DFT results

| formula | space group | functional | result | measured |
|---|---|---|---|---|
| Li3Co5O8 | R-3m | DFT-r2SCAN | theoretical density 5.44 g/cm³; formation energy with respect to competing phases 55 meV atom⁻¹; E_coh 4.75 eV/atom | - |
| AgFeCl6 | No. 10 | r2SCAN+rVV10 | theoretical density 3.31 g/cm³; formation energy with respect to competing phases 51 meV atom⁻¹; E_coh 2.76 eV/atom | - |
| ReFe2Be20 | Fd-3m | DFT-r2SCAN | theoretical density 3.99 g/cm³; E_coh 4.09 eV/atom; DOS at E_F 0.282 per eV per atom | - |
| K3AlH6 | No. 14 | DFT-r2SCAN | theoretical density 1.65 g/cm³; formation energy with respect to competing phases 11 meV atom⁻¹; E_coh 2.32 eV/atom | - |
| ClF3 | Imm2 | r2SCAN+rVV10 | theoretical density 2.43 g/cm³; formation energy with respect to competing phases 45 meV atom⁻¹; E_coh 1.68 eV/atom | ClF3 (solid, Pnma): density = 2.53 g/cm³ (153 K) |
| NaSr2TcO6 | No. 14 | DFT-r2SCAN | theoretical density 4.87 g/cm³; formation energy with respect to competing phases -41 meV atom⁻¹; E_coh 5.13 eV/atom | - |
| MgAgAs-type LuAuSn | - | DFT-r2SCAN | theoretical density 11.28 g/cm³; formation energy with respect to competing phases -163 meV atom⁻¹; E_coh 4.52 eV/atom | - |
| GdPdHg | No. 189 | DFT-r2SCAN | theoretical density 11.77 g/cm³; formation energy with respect to competing phases -35 meV atom⁻¹; E_coh 3.59 eV/atom; DOS at E_F 0.63 per eV per atom | - |